Computed values

compound, case, theory, remark, result
ZrSSe (Se-Zr-S from the top) on PtSe2 in the AbC AbC stacking, "stacking written from the bottom layer up, anion sites capitalized, lattice mismatch fully accommodated by strain", rev-vdW-DF2, not checked against measurements; sensitive to the choice of valence shells, interlayer separation measured between the facing planes of atoms 2.875 Å
a bilayer of α-In2Se3-type In2S3 (fourfold side up) on α-In2Se3-type In2S3 (fourfold side down) in AbBcA BaCcB stacking, "at -2% biaxial strain, sites lettered from the bottom, anions in capitals", rev-vdW-DF2, "not checked against measurements; a layer's own planes slip at some shifts, so it may keep its form only by symmetry", "interlayer separation measured between the facing planes of atoms 2.937 Å; out-of-plane potential difference (top minus bottom, in vacuum) 13.2 mV; wavenumber of the rigid-layer shear mode 14.5 cm^-1; interlayer breathing mode of rigid layers 25.4 cm^-1; V_top − V_bottom (mean electrostatic potential at each layer's atoms) 12.8 mV"
antiparallel bilayer of WGe2N4 in AbBcBbA BaAcAaB stacking, "bottom-up stacking notation, uppercase anions", r²SCAN+rVV10, -, interlayer separation measured between the facing planes of atoms 2.761 Å; wavenumber of the rigid-layer shear mode 20.5 cm^-1; interlayer breathing mode of rigid layers 28.4 cm^-1
vdW bilayer of GaS with zero twist angle and AbbA BccB stacking, "2 GPa pressure applied perpendicular to the layers, first letter is the lowest site, anion sites in capitals", rev-vdW-DF2, not checked against measurements, "interlayer separation measured between the facing planes of atoms 2.853 Å; out-of-plane potential difference (top minus bottom, in vacuum) -28.8 mV; wavenumber of the rigid-layer shear mode 23.4 cm^-1; interlayer breathing mode of rigid layers 43.6 cm^-1; V_top − V_bottom (mean electrostatic potential at each layer's atoms) -28.8 mV"
PtSSe (Se-Pt-S from the top) on HfS2 in the AbC AbC stacking, "stacking written from the bottom layer up, anion sites capitalized, lattice mismatch fully accommodated by strain", rev-vdW-DF2, not checked against measurements; sensitive to the choice of valence shells, interlayer separation measured between the facing planes of atoms 2.806 Å
a bilayer of GaSe-type GaInS2 (S-Ga-In-S from the bottom) on HfSe2 in AbC AbbA stacking, "sites lettered from the bottom, anions in capitals, strained to a common lattice", DFT-LDA, not checked against measurements, "interlayer separation measured between the facing planes of atoms 2.845 Å; out-of-plane potential difference (top minus bottom, in vacuum) -353.9 mV; wavenumber of the rigid-layer shear mode 18.7 cm^-1; interlayer breathing mode of rigid layers 30.2 cm^-1"
an antiparallel bilayer of H-WTe2 on HfS2 in AbC AcA stacking, "sites lettered from the bottom, anions in capitals, strained to a common lattice", optB86b-vdW, "not checked against measurements; rough, as the gap is nearly or fully closed; sensitive to the choice of valence shells", interlayer separation measured between the facing planes of atoms 3.163 Å